Hf4SiC2 (space group Cmcm) by r2SCAN → formation energy per atom -0.90 eV atom⁻¹
monoclinic K<sub>2</sub>PuTbTe<sub>4</sub> (space group P2/m) by r2SCAN+rVV10 → m<sub>e</sub>* 11.00 m_0
orthorhombic FrLuMnSe<sub>3</sub> (space group Cmcm) by HSE06 → calculated lowest direct bandgap 3.10 eV, calculated SOC-corrected band gap 2.99 eV
orthorhombic Nd<sub>3</sub>Tl<sub>5</sub> (space group Cmcm) by r2SCAN → orbital-resolved DOS at E<sub>F</sub> for Nd 5d (eV⁻¹ per Nd atom) 0.79, orbital-resolved DOS at E<sub>F</sub> for Tl 6s (eV⁻¹ per Tl atom) 0.028, orbital-resolved DOS at E<sub>F</sub> for Tl 6p (eV⁻¹ per Tl atom) 0.30
tetragonal CoGeSr (space group P4/nmm) by r2SCAN+rVV10 → G 24.4 GPa, modulus of elasticity in tension 57.2 GPa, transverse contraction ratio 0.17, density ρ 5.06 g/cm3, B 25.1 GPa, universal anisotropic index 2.0
orthorhombic Au<sub>4</sub>In<sub>5</sub>Sr<sub>2</sub> (space group Immm) by r2SCAN → N(E<sub>F</sub>) 0.36 per eV per atom
monoclinic CuSbSrTe<sub>3</sub> (space group P2<sub>1</sub>/m) by r2SCAN+SOC → hole-band spin splitting 0.00 meV, VB spin-splitting coefficient α 0.00 eV Å, CB spin splitting 0.00 meV, conduction-band spin-splitting coefficient α 0.00 eV Å
orthorhombic Bi<sub>2</sub>FeZr<sub>5</sub> (space group Pbam) by r2SCAN → orbital-resolved DOS at E<sub>F</sub> for Zr 4d (eV⁻¹ per Zr atom) 0.71, orbital-resolved DOS at E<sub>F</sub> for Fe 3d (eV⁻¹ per Fe atom) 0.46, orbital-resolved DOS at E<sub>F</sub> for Bi 6s (eV⁻¹ per Bi atom) 0.008, orbital-resolved DOS at E<sub>F</sub> for Bi 6p (eV⁻¹ per Bi atom) 0.096